Computed values

Within rev-vdW-DF2, *AlH(CH3)2I → *Al(CH3)2I + *H on Al3Ta(110) (Al-terminated) (remark: this method puts whole depositions too far uphill) is found to have an energy change of the surface reaction, each species adsorbed on its own of 0.02 eV.
The reaction Cl* + H* → HCl(g) (recombinative desorption; both atoms leave one Ge atom) with both atoms from the first of two neighbouring top atoms that aren't dimerised (GeH-Cl and GeH-H) on otherwise H-covered Si(001)-2×1 (2.36 nm² cell) was studied in RPBE//r2SCAN+rVV10 (remark: not checked against measurements), where its reaction energy with products at infinite separation equals 0.84 eV, its ΔE(ads. products), pre-desorption reaction energy equals 0.86 eV and its E_des of the gaseous product equals -0.02 eV.
Within r2SCAN+rVV10//rev-vdW-DF2, the reaction MoO2Br2* → MoOBr2* + O* on Si-terminated hexagonal MoSi2(10-11) (remark: this method puts whole depositions too far uphill) is found to have an energy change of the surface reaction, each species adsorbed on its own of -0.44 eV.
the reaction Mo((CH3)3CN)2(N(CH3)2)2(NH)* + H* → Mo((CH3)3CN)2(N(CH3)2)(NH)* + HN(CH3)2* on Mo/N-terminated β-Mo2N(001) was studied in r2SCAN+rVV10//rev-vdW-DF2 (remark: this method puts whole depositions too far uphill; the program warned about an electronic state), where its energy change of the surface reaction, each species adsorbed on its own equals -1.53 eV.
The reaction HfI4 → HfI3* + I* (with one of the surface's OH pulled off it and onto the Hf in the product's settled form) on Cu2O(100) with 5.6 bridging OH/nm² (model of native copper oxide) (1.43 nm² supercell) was studied in optB88-vdW//r2SCAN+rVV10 (remark: not checked against measurements), where its ΔE_rxn (separated reactants → adsorbed products, surface annealed) equals -2.54 eV.
the surface reaction H2O_ads + Cl_ads → HCl_ads + OH_ads on Si-terminated Mo3Si(110) was studied in r2SCAN+rVV10//rev-vdW-DF2 (remark: not checked against measurements), where its energy change of the surface reaction, each species adsorbed on its own equals 0.63 eV.
Within rev-vdW-DF2 on r2SCAN+rVV10 geometries, the reaction Hf-O + HF → Hf-F + H-O of one molecule with one Hf-O bond in amorphous HfAl2O5 (lowest found in a search over such bonds) (remark: the same calculation in r2SCAN+rVV10 missed its lab check on reaction energies; a learned potential made the glass; the search is unsure in glasses with a metal; the attacked bond doesn't fully break) is found to have an energy of the product minus that of the free molecule plus the empty glass of -1.03 eV.
Within r2SCAN+rVV10//rev-vdW-DF2, splitting of Al(CH3)3F* into co-products Al(CH3)2F* and CH3* on the (321) face of molybdenum (remark: this method puts whole depositions too far uphill; a bond is so stretched that an adsorbate may be little more than its pieces) is found to have an energy change of the surface reaction, each species adsorbed on its own of -1.45 eV.
The reaction O-H* + HfCp2Cl2 → O-Hf(C5H5)Cl2* + CpH (HfCp2Cl2 = dichlorobis(cyclopentadienyl)hafnium) on monoclinic ZrO2(-111), hydroxylated (4.5 bridging OH per nm²) (1.33 nm² supercell) was studied in r2SCAN+rVV10 (remark: not checked against measurements; other bonds change too), where its net reaction energy with reactants and products at infinite separation equals -1.73 eV.
Within r2SCAN+rVV10//rev-vdW-DF2, CH3CH2CHC(a) → CH3CHCHC(a) + H(a) on the Si-terminated (112) face of the tetragonal polymorph of WSi2 (remark: not checked against measurements) is found to have an energy change of the surface reaction, each species adsorbed on its own of -0.79 eV.
Within r2SCAN+rVV10//rev-vdW-DF2, the loss of one H atom from adsorbed HCOOH to the W(110) surface, leaving COOH* and H* (remark: not checked against measurements) is found to have an energy change of the surface reaction, each species adsorbed on its own of -0.53 eV.
The reaction [C4H9S]* + Ru(tmm)(CO)3 → [C4H9S]Ru(tmm)(CO)2* + CO (Ru(tmm)(CO)3 = tricarbonyl(trimethylenemethane)ruthenium) at a full inhibitor layer of butanethiol (bound by BuSH + OH* → C4H9S* + H2O; 3.8 per nm²), less one molecule per cell, on amorphous RuO2 film on Ru(0001) bearing 3.8 OH/nm² (model of the native oxide on Ru) (1.57 nm² supercell) was studied in rev-vdW-DF2//r2SCAN+rVV10 (remark: not checked against measurements; its electronic state is in doubt; one patch of a glass that a learned potential made; the reference layer relaxed to a lower form), where its energy of the adsorbed products relative to the separated reactants equals 0.84 eV and its net reaction energy with reactants and products at infinite separation equals 1.07 eV.
splitting of CH2C(C)CCHCHC* into co-products CCHCHC* and CH2CC* on the (0001) face of ruthenium was studied in r2SCAN+rVV10//rev-vdW-DF2 (remark: not checked against measurements), where its energy change of the surface reaction, each species adsorbed on its own equals -0.38 eV.
Within optB88-vdW//rev-vdW-DF2, the reaction Ta(N(CH3)2)(NH)* → Ta(N(CH3)2)* + NH* on N-terminated ε-TaN(10-11) (remark: this method puts whole depositions too far uphill) is found to have an energy change of the surface reaction, each species adsorbed on its own of 0.32 eV.
The reaction O-H* + Mo(MeCp)(CO)2(NO) → O-Mo(CO)2(NO)* + MeCpH (Mo(MeCp)(CO)2(NO) = dicarbonyl(methylcyclopentadienyl)(nitrosyl)molybdenum) on β-Si3N4(0001) with 6.0 OH/nm² and 6.0 NH/nm² (1.50 nm² supercell) was studied in r2SCAN+rVV10 (remark: not checked against measurements; the slab has a lower form), where its net reaction energy with reactants and products at infinite separation equals 0.92 eV.
*SiICH2CHCH2 → *SiCH2CHCH2 + *I on NiSi2(111) (Si-terminated) was studied in RPBE//rev-vdW-DF2 (remark: not checked against measurements), where its energy change of the surface reaction, each species adsorbed on its own equals -0.04 eV.
Within optB88-vdW//rev-vdW-DF2, *CH3CH2CH2 → *CH3CHCH2 + *H on CoSi2(111) (Si-terminated) (remark: not checked against measurements) is found to have an energy change of the surface reaction, each species adsorbed on its own of 0.69 eV.
The reaction N-H* + SiH4 → N-SiH3* + H2 on a-Si2N2O with NH2, OH and NH surface densities of 1.7, 3.4 and 3.4 nm⁻² (1.18 nm² supercell) was studied in ωB97M-V//r2SCAN+rVV10 (remark: not checked against measurements; its edge-sharing tetrahedra may be unusually reactive; one patch of a glass that a learned potential made; the slab has a lower form), where its energy of the adsorbed products relative to the separated reactants equals -0.52 eV, its net reaction energy with reactants and products at infinite separation equals -0.45 eV and its product desorption energy equals 0.07 eV.
Within r2SCAN+rVV10//rev-vdW-DF2, the surface reaction Ir(CH2CHCH2)3(ads) + H(ads) → Ir(CH2CHCH2)2(ads) + CH3CHCH2(ads) on Ir(111) (remark: this method puts whole depositions too far uphill) is found to have an energy change of the surface reaction, each species adsorbed on its own of -3.01 eV.
Within RPBE//rev-vdW-DF2, the reaction AlH(hfac)* → AlH* + hfac* on Al-terminated θ-CuAl2(001) (hfac: hexafluoroacetylacetonate) (remark: this method puts whole depositions too far uphill; the surface itself rearranges) is found to have an energy change of the surface reaction, each species adsorbed on its own of 0.12 eV.
the loss of one H atom from adsorbed CCCHO to the Rh(211) surface, leaving CCCO* and H* was studied in RPBE//rev-vdW-DF2 (remark: not checked against measurements), where its energy change of the surface reaction, each species adsorbed on its own equals -0.67 eV.
The reaction O-H* + MoO2Br2 → O-MoOBr2(OH)* on a-Ta2O5 (4.7 OH/nm²) (1.27 nm² supercell) was studied in rev-vdW-DF2//r2SCAN+rVV10 (remark: not checked against measurements; one patch of a glass that a learned potential made; other bonds change too; the slab has a lower form), where its ΔE_rxn (separated reactants → adsorbed products, surface annealed) equals -1.36 eV.
the reaction Ti(N(CH3)2)2Cl* + Al(CH3)2Cl2* → Ti(N(CH3)2)2(CH3)Cl* + Al(CH3)Cl2* on Al-terminated γ-TiAl(110) was studied in RPBE//rev-vdW-DF2 (remark: this method puts whole depositions too far uphill), where its energy change of the surface reaction, each species adsorbed on its own equals 0.28 eV.
SiN(CH3)2* dissociation to N(CH3)2* + Si* on Ni-terminated δ-Ni2Si(100) (cell axes ordered b < a < c) was studied in rev-vdW-DF2 (remark: not checked against measurements; the surface itself rearranges), where its energy change of the surface reaction, each species adsorbed on its own equals 0.08 eV.
Within r2SCAN+rVV10//rev-vdW-DF2, *SiHCl2 → *SiCl2 + *H on TaSi2(10-12) (Si-terminated) (remark: not checked against measurements) is found to have an energy change of the surface reaction, each species adsorbed on its own of -0.12 eV.
The etch step (*NH)(*O)2SiF + H(g) → (*O)2SiHF + *NH• (H• breaking the Si-N back bond, from the Si side; NH in place of one of the site's O neighbours) on hydroxylated α-cristobalite SiO2(101) with 4.9 single silanols per nm² (1.63 nm² surface cell) was studied in r2SCAN+rVV10 (remark: not checked against measurements; the product is barely a minimum), where its reaction energy from the separated reactants to the product equals 1.51 eV.
Within rev-vdW-DF2//r2SCAN+rVV10, the reaction AlMe3 → AlMe2* + Me* (AlMe3 = trimethylaluminium) at a full inhibitor layer of butanethiol (bound by BuSH → C4H9S* + ½ H2; 6.1 per nm²), less one molecule per cell, on clean (111) facet of Cu (1.48 nm² supercell) (remark: not checked against measurements) is found to have an energy of the adsorbed products relative to the separated reactants of 0.09 eV.
The reaction O-H* + HfCp(NMe2)3 → O-Hf(C5H5)(NMe2)2* + HNMe2 (HfCp(NMe2)3 = (cyclopentadienyl)tris(dimethylamido)hafnium) at a full inhibitor layer of butylamine (bound by BuNH2 + OH* → C4H10N* + H2O; 4.2 per nm²) on a-HfO2 (6.7 OH/nm²) (1.19 nm² supercell) was studied in ωB97M-V//r2SCAN+rVV10 (remark: not checked against measurements; a spectator ligand has slipped on or left its metal; a surface atom is drawn up, over an unknown barrier; one patch of a glass that a learned potential made), where its energy of the adsorbed products relative to the separated reactants equals 1.95 eV.
the surface reaction C2H2(ads) + O(ads) → CHC(ads) + OH(ads) on Co(0001) was studied in rev-vdW-DF2 (remark: not checked against measurements), where its energy change of the surface reaction, each species adsorbed on its own equals 0.56 eV.
Within r2SCAN+rVV10, the reaction Pb (adatom) + Si (top layer) → Pb (top layer) + Si (adatom) (an adatom's exchange into the top layer) on clean silicon (001) 2×1 surface under an equibiaxial in-plane strain of +3.0% (2.51 nm² surface cell) (remark: not checked against measurements) is found to have an energy of reaction of 0.27 eV.
Within r2SCAN+rVV10//rev-vdW-DF2, the reaction SiH3Br* → SiH3* + Br* on Si-terminated NbSi2(10-12) (remark: not checked against measurements) is found to have an energy change of the surface reaction, each species adsorbed on its own of -0.86 eV.
Within r2SCAN+rVV10//rev-vdW-DF2, SiCl3OCH(CH3)2_ads → SiCl2OCH(CH3)2_ads + Cl_ads on silicon-terminated TiSi2(111) with the C54 structure (remark: not checked against measurements) is found to have an energy change of the surface reaction, each species adsorbed on its own of -0.66 eV.